DFT results

DFT (r2SCAN) run on underdense amorphous InGaZnO4 of density 5.24 g/cm³, Zn atom (neighbours O at 1.89, 1.90, 1.98 and 2.25 Å; nearest metal Ga at 2.70 Å; 4.62 Å from the defect) at an O vacancy (charge +1; the missing O was bonded to 1 In, 1 Ga and 1 Zn; nearest metals Ga at 1.5 Å, Zn at 2.0 Å, In at 2.4 Å, Zn at 3.0 Å and In at 3.6 Å) (remark: a learned potential made the glass; this form is never the stable one in HSE06) finished: s-orbital spin population in the atom's PAW sphere = 0.005 electrons, l = 1 projected spin population in the atom's PAW augmentation sphere = 0.005 electrons, net spin of d character in the atom's projector augmented-wave sphere = 0.002 electrons
DFT-PBEsol run on hydroxylated α-cristobalite SiO2(101) (single silanols, 4.9 OH/nm²), band of the antisymmetric deformation of CH3 bonded to C (12 modes per cell) at the reacting site after the step O-H* + Mo(NtBu)2(NMe2)2 → O-Mo(NtBu)2(NMe2)* + HNMe2, cell covering 1.6 square nanometres (remark: such values missed their lab check in r2SCAN+rVV10; the product may have lower forms) finished: intensity-weighted band center in the harmonic approximation = 1420 cm^-1